Computed values

| Crystal | Space group | Theory | Result |
|---|---|---|---|
| LuIn8P9S36 | I-4 | r2SCAN+rVV10 | volume 24 Å³ per atom |
| sodium monouranate | Cmmm | r²SCAN | static dielectric constant 8 |
| rubidium germanium iodide | Pna2_1 | r2SCAN+rVV10 | change of the mean refractive index with pressure 193.11 10⁻³ per GPa; largest stress-optic coefficient 271.39 per TPa; largest acousto-optic figure of merit for longitudinal sound 1707.34 10⁻¹⁵ s³/kg; largest Brillouin figure n⁷p²/ρv 14939 10⁻⁹ m² s/kg |
| Sc3IF8 | I4mm | HSE | theoretical least direct gap 2.93 eV |